Calculated properties

Formula & Method & Remark & Result \\
\hline
a-Se$_{0.44}$Te$_{0.24}$Si$_{0.22}$Ge$_{0.1}$ & r2SCAN+rVV10 & a learned potential made the glass & mass density 4.042 g/cm3; E-modulus 15.6 GPa; average coordination number Z 2.65; mean nearest-neighbour bond distance 2.411 angstrom; formation energy per atom (E$_{form}$) -0.227 eV/atom \\
amorphous In36Sn34Si30 oxide & r2SCAN+rVV10 & a learned potential made the glass & mass density 5.353 g/cm3; E-modulus 97.4 GPa; cation coordination number (mean) 5.20; mean nearest-neighbour bond distance 1.998 angstrom; formation energy per atom (E$_{form}$) -2.12 eV/atom \\